DFT results

| crystal | space group | system | method | result |
|---|---|---|---|---|
| In₁₁Co₄Mn | P2/m | - | r²SCAN | ρ 8.02 g/cm3; energy above the convex hull of competing phases 25 meV/atom; atomisation energy per atom 3.04 eV atom⁻¹; N(EF) 0.32 per eV per atom |
| AlIrTaLi | F4̄3m | temperature: 300, mass of: Al, mass: 1.0 | Boltzmann equation in r²SCAN, with Al's mass set to 1 | Tr(κph)/3 at T = 300 K from the phonon Boltzmann equation at the r2SCAN level, with one atomic species assigned a different mass 65.63 W/(m·K); largest principal value of the r2SCAN BTE lattice thermal conductivity tensor at 300 K with the mass of one element artificially altered 65.63 W/(m·K); r2SCAN BTE phonon thermal conductivity κph in the direction of poorest heat conduction at 300 K, with one element assigned a different mass 65.63 W/(m·K); κ_lat anisotropy ratio (max/min) at 300 K from the r2SCAN phonon BTE with mass substitution on a single element 1.00; direction-averaged κL at 300 K without isotope scattering (r2SCAN phonon BTE, modified atomic mass for one element) 68.07 W/(m·K); average phonon linewidth-to-frequency ratio at 300 K from the r2SCAN Boltzmann transport equation with the mass of one element modified 0.12 % |